DFT results

glassy ZrF4, ligand transfer F* + Si(CH3)4 → CH3* + SiF(CH3)3, which hands CH3 to a top Zr atom (originally bonded to 6 F), 1.39 nm^2 surface supercell by r²SCAN+rVV10 (remark: one site of one small amorphous model) => interatomic C-Zr distance in the activated complex (bond made by the reaction) 2.31 Å, interatomic Si-F distance in the activated complex (bond made by the reaction) 1.95 Å, Si-C separation at the saddle point (bond broken in the reaction) 2.50 Å, F-Zr separation at the saddle point (bond broken in the reaction) 2.06 Å, ν_imag of the transition state (lower bound) 215 cm^-1